DFT results

* reaction MoCp(CO)(NO)* → MoCp(CO)* + NO* on Mo(111): r2SCAN+rVV10//rev-vdW-DF2 (remark: this method puts whole depositions too far uphill) ΔE_rxn (species adsorbed separately) -0.05 eV
* the reaction CH3CH2CH2CH* → CH3CH2CH2C* + H* on Al/Rh-terminated RhAl(110): r2SCAN+rVV10//rev-vdW-DF2 (remark: not checked against measurements) ΔE_rxn (species adsorbed separately) -0.20 eV
* Hf_i near the m-HfO₂(001)/a-SiO₂ interface, 1.1 Å into the amorphous SiO2 from interface 2, bonded to 5 O at charge +4, bonded to 6 O at charge -2: HSE (remark: one site in one model; a metastable level; includes a wider rearrangement of the stack; the defect moves or rebonds away from this site; this method missed its lab check) ε_opt(-2→-1) above the m-HfO₂ VBM 4.59 eV, energy gained by relaxing the defect in charge state -1 from the geometry of charge state -2 0.90 eV, mass-weighted structural difference between the equilibrium geometries in charge states -1 and -2 3.8 amu^½ Å
* amorphous-phase SiO₂, one CO2 molecule, at one cell's bottleneck, in a ring of 9 Si and 9 O atoms, centred 2.2 Å from the nearest atom of the undisturbed glass, closest contact C to O 2.49 Å: PBE0-D3(BJ) on r2SCAN+rVV10 geometries (remark: not checked against measurements; a learned potential made the glass) gas permeation barrier, taken as the maximum insertion energy along the easiest path through the glass with respect to the free gas 0.61 eV, migration energy Em (deepest site to the peak of the lowest-barrier path across the glass) 1.03 eV
* transition state for the gas-phase abstraction reaction SiH₃CH₃ + OH → SiH₃CH₂ + H₂O, doublet path: ωB97X-D3(BJ) modulus of the imaginary frequency ω‡ 888 cm-1, carbon–oxygen interatomic distance for the additional bond joining the reactants 2.53 Å, order of the additional carbon-oxygen bond between the two reacting species from Mayer analysis 0.12, Hirshfeld fragment charge (first reactant) 0.08 e, net spin population on the first reactant fragment 0.38
* tetragonal P42/nmc ZrO₂ with Si substituting 18.8% of the cations, stress-free, one quasi-random Zr26Si6O64 cell: DFT-LDA (remark: not checked against measurements; the tetragonal cell is distorted, and is tetragonal only on average) min(apc, bpc, cpc) 4.958 Å, intermediate edge length of the pseudocubic cell 4.977 Å, long-axis lattice parameter of the pseudocubic cell 5.149 Å
* a-InGaZnO₄ model prepared by cooling at 270 K/ps, O atom (bonded to 1 Ga and 3 Zn; 3.03 Å from the defect) at an O vacancy holding two H (charge +2; as one H on metal and a hydroxyl; the missing O was bonded to 1 In, 1 Ga and 2 Zn; nearest metals Ga at 1.8 Å, In at 2.1 Å, Zn at 2.4 Å, Zn at 2.5 Å and In at 3.5 Å): HSE06 on r2SCAN geometries (remark: such values missed their lab check; a learned potential made the glass; the sign means little, as η is near 1) ¹⁷O NMR quadrupolar coupling parameter C_Q 2.81 MHz
* Zn at the coincidence interface of Cu(111) with Ta-terminated trigonal Ta2N(0001), substituting for Cu 1.0 Å from the interface plane, one solute atom per 0.72 nm², matched at 13:9 surface cells, rotated by 13.9°, Ta2N strained by -1.2% and -1.2%: r²SCAN (remark: not checked against measurements; an idealized interface, with no sites tried inside the Ta2N) solute segregation energy, referenced to a substitutional site in bulk Cu (negative values favour segregation) 0.01 eV
* gas-phase DEA reaction CoCl₂(NH₃) + e⁻ → CoCl(NH₃) + Cl⁻: PBE0-D3(BJ)//ωB97X-D3(BJ) (remark: not checked against measurements) thermochemical threshold at 0 K 0.18 eV
* beta-Si₃N₄, C incorporated on the Si sublattice (CSi), charge 0, Cs symmetry, local vibrational mode: the 2nd highest of 3, in a phonon gap: r²SCAN (remark: its lab check passed, but had no case like this; may lie within the host's longitudinal optical band) harmonic vibrational wavenumber 770 cm-1, harmonic frequency with ¹³C substituted for ¹²C at the defect C atom 762 cm-1
* Σ7 (321)[-111] symmetric tilt grain boundary in fcc Ir: RPBE (remark: not checked against measurements) separation energy 3.86 J m-2
* wurtzite GaN with Mg on 16.7% of the cation sites and Si on 16.7% of the cation sites, (0001) film at -2% biaxial strain, one quasi-random Ga32Mg8Si8N48 cell: r2SCAN+rVV10 (remark: not checked against measurements) longitudinal acoustic velocity along c (open circuit) 8.75 km s⁻¹
* α-Co, substitutional Zn (ZnCo): GGA-PBEsol (remark: the same calculation in RPBE missed its lab check) lowest eigenvalue of the elastic dipole tensor (positive for lattice expansion) 2.8 eV, intermediate principal elastic dipole component (sign convention: positive = expansive) 2.8 eV, maximum eigenvalue of the elastic dipole tensor Pij (positive = expansive) 3.2 eV
* sinoite (Si₂N₂O), As interstitial (Asᵢ), in the lowest form on its migration path: GGA-PBEsol (remark: a rival form or path lies close; not checked against measurements) lowest principal value of the force dipole tensor at defect charge q = -1, Fermi level at the top of the valence band (positive when it dilates the crystal) 1.7 eV, intermediate principal value of the elastic dipole tensor (positive = expansive) for charge state -1, Fermi level at the VBM 4.9 eV, P1 in the -1 charge state for EF = Ev (elastic dipole principal values ordered P1 ≥ P2 ≥ P3, positive for dilatation of the crystal) 24.1 eV
* reaction Rh(hfac)(CO)2(g) + 1/2 Al(CH3)3(g) → Rh(s) + 1/2 Al(hfac)(CH3)2(g) + 1/2 Hhfac(g) + 1/4 C2H4(g) + 2 CO(g), Hhfac: hexafluoroacetylacetone (enol), hfac: hexafluoroacetylacetonate: ωB97M-V with measured sublimation enthalpies (remark: this method missed its lab check) reaction enthalpy at 298 K -0.68 eV
* GaAs (#186), I2 stacking fault on (0001): LDA on r2SCAN geometries electron potential-energy step across the fault, towards the cation face 0.006 eV
* CaZn₅ (#191): GGA-PBEsol (remark: not checked against measurements) a-axis Drude plasma energy squared 35.1 eV², cc component of the squared intraband plasma frequency, (ħω_p,cc)² 45.7 eV²
* otherwise hydrogen-terminated Ge(001) 2x1 surface, reaction GeCl2(g) → GeCl2* (addition to dangling bonds; the Ge atom bridges the two sites) at the two atoms of one dimer (bare Ge and bare Ge), 2.56 nm² cell: r2SCAN+rVV10 (remark: one of the step's bonds has already formed) zero-point energy correction to the adsorption energy before reaction 0.03 eV
* pristine AlN(10-10), surface Al atom (bonded to 3 N, and to N of the adsorbate; 0.1 Å below the adsorbate-free surface's top heavy atom) beside reacted SiMe3(NMe2) (split into C4H12NSi (on Al and N) and CH3 (on Al)), coverage 1.08 per nm²: PBEsol ΔSCF on r2SCAN+rVV10 geometries (remark: its lab check passed, but had no case like this; its calibration, in a metal, may not carry over; other products may be lower) Al 2p3/2 XPS peak position on a binding-energy scale zeroed at the adsorbate-free surface's vacuum level and calibrated with one measured line 77.57 eV
* [Ru(NH₃)₂(OH)(H₂O)₃]2+ (solvent: water), octahedral, doublet: B3LYP-D4/C-PCM with 12 explicit outer waters average bond distance between ruthenium and ammine nitrogen 2.084 Å, average Ru–OH bond length 1.963 Å, average Ru–O distance to the coordinated water molecules 2.115 Å, number of hydrogen bonds donated to outer-sphere water molecules 8, hydrogen-bond number NHB (donor: outer waters, acceptor: solute) 4
* single Ru adatom on the Cu_0.75Pb_0.25 top layer of Cu(100): RPBE (remark: not checked against measurements; the adatom is metastable, as it's lower once it enters or rearranges the surface; it may sink or react before it hops; the added element's arrangement is assumed) minimum activation energy for surface diffusion by hopping 0.558 eV, barrier for replacement of a surface-layer atom by the adatom (exchange process) 0.221 eV
* lone P atom on a substrate-free monolayer of hexagonal BN with one vacant N site, the relaxed defect's two sides differ, and one is called the upper: transition-state theory on r2SCAN+rVV10 (remark: not checked against measurements; only between two bound sites, not for getting free; leaving the opening costs more; rough, by a factor of ten or more; no tunnelling) log10 of the rate of crossing the barrier through the sheet in s⁻¹ (from where it lands from above, 25 °C) -26.4, log10 of the prefactor for crossing the barrier through the sheet in s⁻¹ (from where it lands from above, 25 °C) 12.5, log10 of the rate of crossing the barrier through the sheet in s⁻¹ (from where it lands from above, 400 °C) -4.6, log10 of the prefactor for crossing the barrier through the sheet in s⁻¹ (from where it lands from above, 400 °C) 12.6
* single adsorbed Ru atom on Ru(0001) surface-alloyed with Mg to 25% of the top layer: r2SCAN+rVV10 (remark: this method missed its lab check on metal adatoms; the slab's magnetism may be an artefact; the added element's arrangement is assumed) adsorption energy relative to the free atom (negative = bound) -5.801 eV
* TiSi2 (Fddd), dissolved Co, rich limits set by the pure elements or spontaneous vacancies, ignoring other compounds: r²SCAN (remark: not checked against measurements) equilibrium Ea for interstitial diffusion from the ground-state site, Ti-rich 2.04 eV, equilibrium Ea for interstitial diffusion from the ground-state site, Si-rich 2.14 eV
* bare cubic TaN(100), distorted, reaction BuPO3H2 → O2P(OH)Bu* + H* (by O-H scission, with the H going to the surface's N; BuPO3H2 = butylphosphonic acid), 1.54 nm² cell: rev-vdW-DF2//r2SCAN+rVV10 (remark: not checked against measurements; a structure isn't fully relaxed; its electronic state is in doubt; the ideal slab's distortion is peculiar to this cell) energy change of reaction from isolated reactants to adsorbed products -3.06 eV
* Ta(C₂H₅)Br₄_ads → Ta(C₂H₄)Br₄_ads + H_ads on aluminum-terminated Al₃Ta(110): RPBE//rev-vdW-DF2 (remark: the barrier may be too low, as DFT didn't follow the whole path) activation barrier relative to the adsorbed reactant 0.73 eV
* 4H-SiC, Cr incorporated on the Si sublattice (CrSi), 4H polytype, hexagonal (h) Si site, neutral, 2 unpaired electrons, 1e20 defects/cm³: r2SCAN + T-matrix and Boltzmann transport (remark: this method missed its lab check; leaves out scattering by the defect's spin or reorientation) mean phonon-defect scattering rate at 2 THz (force-constant perturbation only) 0.068 ns⁻¹, mean phonon-defect scattering rate at 3 THz (force-constant perturbation only) 0.34 ns⁻¹, mean phonon-defect scattering rate at 4 THz (force-constant perturbation only) 1.1 ns⁻¹, mean phonon-defect scattering rate at 6 THz (force-constant perturbation only) 6.6 ns⁻¹, mean phonon-defect scattering rate at 8 THz (force-constant perturbation only) 49 ns⁻¹, mean phonon-defect scattering rate at 12 THz (force-constant perturbation only) 37 ns⁻¹
* amorphous WO₃ with 4.1 OH/nm² (model of the native oxide on W), reaction [C2H5O]* + MoO2Cl2 → Cl* + [C2H5O]MoO2Cl at a full inhibitor layer of ethanol (bound by EtOH + OH* → C2H5O* + H2O; 3.4 per nm²), less one molecule per cell,, 1.46 nm² cell: optB88-vdW//r2SCAN+rVV10 (remark: not checked against measurements; from a constrained structure, not a true saddle; one patch of a glass that a learned potential made; the true top may be higher) transition-state energy referenced to the reactants at infinite separation 0.24 eV, energy barrier with respect to the adsorbed state 1.01 eV
* the gas-phase reaction La(NEtMe)3 → La(NHMe)(NEtMe)2 + C2H4: PBE0-D3(BJ) (remark: not checked against measurements) enthalpy of reaction at 298 K 96.6 kJ mol⁻¹, reaction entropy at 298 K and 1 bar 170 J/(mol K)
* adsorbed CH₃C on Si-terminated PtSi(011), with lattice axes ordered b < a < c, 1.58 nm² cell: rev-vdW-DF2 (remark: the surface itself rearranges; at best metastable in rev-vdW-DF2; lies above a mixture of thinner and denser layers in rev-vdW-DF2; may be far too high, as forms that rebuild the surface were set aside) Φ at 6.3 adsorbates per nm² 3.73 eV, average Bader charge per adsorbate at a coverage of 6.3 nm⁻² -1.22 e
* gas-phase dissociative electron attachment e⁻ + HfCpH2 → HfH2 + Cp⁻: ωB97M-V//ωB97X-D3(BJ) (remark: not checked against measurements; spin-contaminated) thermochemical threshold at 0 K 2.97 eV
* Ga-Zn-O in the amorphous phase (Ga:Zn at. ratio 5:1), Ga atom (neighbours O at 1.84, 1.86 and 1.89 Å; nearest metal Ga at 2.96 Å; 1.66 Å from the defect) with the most spin in its sphere at an O vacancy (charge +1; the missing O was bonded to 3 Ga; nearest metals Ga at 1.7 Å, Ga at 1.9 Å, Ga at 2.1 Å, Ga at 2.8 Å and Zn at 3.1 Å): r²SCAN (remark: a learned potential made the glass; this form is never the stable one in HSE06) atomic s spin population ρs in the PAW sphere 0.094 electrons, p-electron spin moment of the atom within its PAW sphere 0.101 electrons, atomic d spin population ρd within the PAW radius 0.011 electrons